When intermetallic Ba₂Pd₄GaSn (P3̄m1, #164) is calculated with DFT-r2SCAN, the 400–700 nm absorption cross section per volume of a sphere in water in the small-particle limit is 31 μm²/μm³ and the 700–1350 nm absorption cross section per volume of a sphere in water in the small-particle limit is 6.2 μm²/μm³.
When NbNiSb (Pnma) is calculated with DFT-r2SCAN, the 400–700 nm absorption cross section per volume of a sphere in water in the small-particle limit is 12 μm²/μm³ and the 700–1350 nm absorption cross section per volume of a sphere in water in the small-particle limit is 4.8 μm²/μm³.
When barium platinum germanide (Ba₂PtGe) (R3m, #160) is calculated with r2SCAN+rVV10, the 400–700 nm absorption cross section per volume of a sphere in water in the small-particle limit is 35 μm²/μm³ and the 700–1350 nm absorption cross section per volume of a sphere in water in the small-particle limit is 6.2 μm²/μm³.
We ran DFT-r2SCAN on intermetallic BaAl₂ (P6/mmm, #191) and found that its 400–700 nm absorption cross section per volume of a sphere in water in the small-particle limit is 14 μm²/μm³ and its 700–1350 nm absorption cross section per volume of a sphere in water in the small-particle limit is 10 μm²/μm³.
When La₅Si₃O (P6₃/mcm, #193) is calculated with DFT-r2SCAN, the 400–700 nm absorption cross section per volume of a sphere in water in the small-particle limit is 14 μm²/μm³ and the 700–1350 nm absorption cross section per volume of a sphere in water in the small-particle limit is 6.6 μm²/μm³.
When TaMo₃Se₂S₆ (Pmm2, #25) is calculated with r2SCAN+rVV10, the 400–700 nm absorption cross section per volume of a sphere in water in the small-particle limit is 4.9 μm²/μm³ and the 700–1350 nm absorption cross section per volume of a sphere in water in the small-particle limit is 1.0 μm²/μm³.
When Au5Si (Cm) is calculated with DFT-r2SCAN, the 400–700 nm absorption cross section per volume of a sphere in water in the small-particle limit is 19 μm²/μm³ and the 700–1350 nm absorption cross section per volume of a sphere in water in the small-particle limit is 3.5 μm²/μm³.
When Mg7In4Sn (P-3m1) is calculated with DFT-r2SCAN, the 400–700 nm absorption cross section per volume of a sphere in water in the small-particle limit is 6.9 μm²/μm³ and the 700–1350 nm absorption cross section per volume of a sphere in water in the small-particle limit is 1.7 μm²/μm³.
When intermetallic TiNiPt₂ (P4/mmm, #123) is calculated with DFT-r2SCAN, the 400–700 nm absorption cross section per volume of a sphere in water in the small-particle limit is 6.2 μm²/μm³ and the 700–1350 nm absorption cross section per volume of a sphere in water in the small-particle limit is 2.1 μm²/μm³.
When ThRu₂GeSi (I4mm, #107) is calculated with DFT-r2SCAN, the 400–700 nm absorption cross section per volume of a sphere in water in the small-particle limit is 13 μm²/μm³ and the 700–1350 nm absorption cross section per volume of a sphere in water in the small-particle limit is 7.1 μm²/μm³.
We ran DFT-r2SCAN on B2 AgCd and found that its 400–700 nm absorption cross section per volume of a sphere in water in the small-particle limit is 18 μm²/μm³ and its 700–1350 nm absorption cross section per volume of a sphere in water in the small-particle limit is 0.89 μm²/μm³.
We ran DFT-r2SCAN on intermetallic LaRhPtIn (P6̄m2, #187) and found that its 400–700 nm absorption cross section per volume of a sphere in water in the small-particle limit is 19 μm²/μm³ and its 700–1350 nm absorption cross section per volume of a sphere in water in the small-particle limit is 6.2 μm²/μm³.
We ran DFT-r2SCAN on zirconium palladium phosphide (Zr₆PdP₂) (P6̄2m, #189) and found that its 400–700 nm absorption cross section per volume of a sphere in water in the small-particle limit is 15 μm²/μm³ and its 700–1350 nm absorption cross section per volume of a sphere in water in the small-particle limit is 4.0 μm²/μm³.
We ran DFT-r2SCAN on intermetallic LaNiZn₂ (R3m, #160) and found that its 400–700 nm absorption cross section per volume of a sphere in water in the small-particle limit is 21 μm²/μm³ and its 700–1350 nm absorption cross section per volume of a sphere in water in the small-particle limit is 4.6 μm²/μm³.
We ran DFT-r2SCAN on Y2PdPt4Ga3 (P-4m2) and found that its 400–700 nm absorption cross section per volume of a sphere in water in the small-particle limit is 21 μm²/μm³ and its 700–1350 nm absorption cross section per volume of a sphere in water in the small-particle limit is 5.7 μm²/μm³.
When bismuth scandium telluride (BiSc₄Te₃) (I4/mmm, #139) is calculated with r2SCAN+rVV10, the 400–700 nm absorption cross section per volume of a sphere in water in the small-particle limit is 14 μm²/μm³ and the 700–1350 nm absorption cross section per volume of a sphere in water in the small-particle limit is 16 μm²/μm³.
We ran DFT-r2SCAN on lanthanum rhodium antimonide (La₄RhSb) (C2/c, #15) and found that its 400–700 nm absorption cross section per volume of a sphere in water in the small-particle limit is 18 μm²/μm³ and its 700–1350 nm absorption cross section per volume of a sphere in water in the small-particle limit is 5.7 μm²/μm³.
When MgHfFe4 (F-43m) is calculated with DFT-r2SCAN, the 400–700 nm absorption cross section per volume of a sphere in water in the small-particle limit is 16 μm²/μm³ and the 700–1350 nm absorption cross section per volume of a sphere in water in the small-particle limit is 4.7 μm²/μm³.
We ran r2SCAN+rVV10 on francium rubidium copper oxide (Fr₂Rb₂CuO₂) (C2/m, #12) and found that its 400–700 nm absorption cross section per volume of a sphere in water in the small-particle limit is 6.8 μm²/μm³ and its 700–1350 nm absorption cross section per volume of a sphere in water in the small-particle limit is 11 μm²/μm³.
We ran DFT-r2SCAN on intermetallic YCu₂Al₅ (Immm, #71) and found that its 400–700 nm absorption cross section per volume of a sphere in water in the small-particle limit is 8.9 μm²/μm³ and its 700–1350 nm absorption cross section per volume of a sphere in water in the small-particle limit is 3.8 μm²/μm³.
When intermetallic TiFe₄Ga (F4̄3m, #216) is calculated with DFT-r2SCAN, the 400–700 nm absorption cross section per volume of a sphere in water in the small-particle limit is 13 μm²/μm³ and the 700–1350 nm absorption cross section per volume of a sphere in water in the small-particle limit is 4.2 μm²/μm³.
We ran DFT-r2SCAN on Zr4NbTe4 (I4/m) and found that its 400–700 nm absorption cross section per volume of a sphere in water in the small-particle limit is 20 μm²/μm³ and its 700–1350 nm absorption cross section per volume of a sphere in water in the small-particle limit is 6.1 μm²/μm³.
When barium aluminum silicide (Ba₂Al₃Si₂) (C2/m, #12) is calculated with DFT-r2SCAN, the 400–700 nm absorption cross section per volume of a sphere in water in the small-particle limit is 11 μm²/μm³ and the 700–1350 nm absorption cross section per volume of a sphere in water in the small-particle limit is 5.1 μm²/μm³.
When intermetallic Pd₇Cu₂ (P3̄1m, #162) is calculated with DFT-r2SCAN, the 400–700 nm absorption cross section per volume of a sphere in water in the small-particle limit is 17 μm²/μm³ and the 700–1350 nm absorption cross section per volume of a sphere in water in the small-particle limit is 3.3 μm²/μm³.
We ran DFT-r2SCAN on intermetallic Zr₂RhPd₅ (Pbam, #55) and found that its 400–700 nm absorption cross section per volume of a sphere in water in the small-particle limit is 7.1 μm²/μm³ and its 700–1350 nm absorption cross section per volume of a sphere in water in the small-particle limit is 1.5 μm²/μm³.
We ran DFT-r2SCAN on yttrium rhodium phosphide (YRh₆P₄) (P6̄, #174) and found that its 400–700 nm absorption cross section per volume of a sphere in water in the small-particle limit is 12 μm²/μm³ and its 700–1350 nm absorption cross section per volume of a sphere in water in the small-particle limit is 4.3 μm²/μm³.
We ran DFT-r2SCAN on Au2In3Sn (R3m) and found that its 400–700 nm absorption cross section per volume of a sphere in water in the small-particle limit is 8.6 μm²/μm³ and its 700–1350 nm absorption cross section per volume of a sphere in water in the small-particle limit is 4.2 μm²/μm³.
When scandium gold silicide (Sc₃Au₄Si₄) (Immm, #71) is calculated with DFT-r2SCAN, the 400–700 nm absorption cross section per volume of a sphere in water in the small-particle limit is 12 μm²/μm³ and the 700–1350 nm absorption cross section per volume of a sphere in water in the small-particle limit is 4.3 μm²/μm³.
We ran DFT-r2SCAN on Ca2Pd5Cu5 (Pmmm) and found that its 400–700 nm absorption cross section per volume of a sphere in water in the small-particle limit is 20 μm²/μm³ and its 700–1350 nm absorption cross section per volume of a sphere in water in the small-particle limit is 6.3 μm²/μm³.
When V5Mo4Cr (P4/mmm) is calculated with DFT-r2SCAN, the 400–700 nm absorption cross section per volume of a sphere in water in the small-particle limit is 9.7 μm²/μm³ and the 700–1350 nm absorption cross section per volume of a sphere in water in the small-particle limit is 4.2 μm²/μm³.
When Co6RhIr (P-6m2) is calculated with DFT-r2SCAN, the 400–700 nm absorption cross section per volume of a sphere in water in the small-particle limit is 8.8 μm²/μm³ and the 700–1350 nm absorption cross section per volume of a sphere in water in the small-particle limit is 3.2 μm²/μm³.
When LaRh2B2 (I4/mmm) is calculated with DFT-r2SCAN, the 400–700 nm absorption cross section per volume of a sphere in water in the small-particle limit is 16 μm²/μm³ and the 700–1350 nm absorption cross section per volume of a sphere in water in the small-particle limit is 5.7 μm²/μm³.